| compound | symmetry | system | functional | remark | result |
|---|---|---|---|---|---|
| cubic Y2O3 | Ia-3 | Co on Y's site, on the Y site with 6 O neighbours at a mean 2.28 Å, net spin 3 μB at charge +1 and 4 μB at charge 0, in a metastable form at charge +1 | r2SCAN | the same atoms are lower as another defect; this method missed its lab check | transition level above valence band (+1/0) 0.64 eV; transition level below conduction band (+1/0) 4.03 eV |
| amorphous indium gallium oxide with an atomic In:Ga ratio of 1:2 | - | O atom (neighbours Ga at 1.85 Å (which has 4 O), Ga at 1.89 Å (4 O), In at 2.45 Å (5 O)), undefected host, quenched structure no. 8, broadening width 1 eV, energies corrected to reproduce the experimental peak in ZnO | r2SCAN with half a core hole | such values missed their lab check; a learned potential made the glass | onset of the O K-edge absorption (where the cross-section reaches 0.25 Mb) 532.17 eV; centroid of the O K-edge absorption (over 528 to 548 eV) 538.73 eV; peak energy of the O K-edge absorption (1st of 3 peaks) 533.9 eV; peak energy of the O K-edge absorption (2nd of 3 peaks) 535.5 eV; peak energy of the O K-edge absorption (3rd of 3 peaks) 542.8 eV |